At the PBEsol level, CoRu [P63/mmc] shows a density of states within about 0.2 eV of the Fermi level of 1.360 states/eV per atom, a spin polarisation near the Fermi level of -14.58 % and a largest spin moment on one atom of 1.124 μB.
At the r²SCAN level, In6NP3Sb2 [P3m1, No. 156] (uniaxial ε_[1-100] = -2.4%, ε_⊥ = 0) shows an energy relative to the unstrained cell of 4.751 meV/atom and a uniaxial stress, positive in tension of -2.346 GPa.
At the r²SCAN level, YScO3 [I4/mcm] shows an energy relative to the R-3c structure of 109.0 meV/atom.
At the HSE06 level, SnTiBa2O6 [P4/mmm, No. 123] (-1.6% (100) biaxial strain) shows a computed smallest direct gap of 3.500 eV.
According to PBEsol, LuGdO3 [P3m1, No. 156] has a largest spin moment on one atom of 6.772 μB.
At the PBE+D3(BJ) level, 3R-WS2 [R3m, No. 160] (uniaxial strain ∥ [11-20]: -0.8%) shows an energy relative to the unstrained cell of 0.890 meV/atom and a uniaxial stress, positive in tension of -1.974 GPa.
According to GLLB-SC, LiAsO3 [R-3c, No. 167] (+1.5% (0001) biaxial strain) has an electron effective mass of 0.56 electron masses.
According to r²SCAN, SnZrPb2O6 [P4/mmm, No. 123] has an electron effective mass of 0.30 electron masses.
At the SevenNet-0 (machine-learned potential) level, AlScO3 [P3m1, No. 156] (P = 10 GPa) (remark: without LO-TO splitting) shows a highest zone-center phonon of 743 cm⁻¹.
According to revPBE, GaIn2Te3 [P-3m1, No. 164] has a formation energy of -0.27 eV per atom.
According to HSE06, InSbSe2Te [R3m, No. 160] (lattice fixed to that of BiSbSe2Te) has a computed smallest direct gap of 1.293 eV.
At the r²SCAN level, TiMg2SiO6 [R3, No. 146] (-0.8% (10-10) biaxial strain) (remark: doubtful) shows a hole mass (harmonic mean over directions) of 1.669 m_e.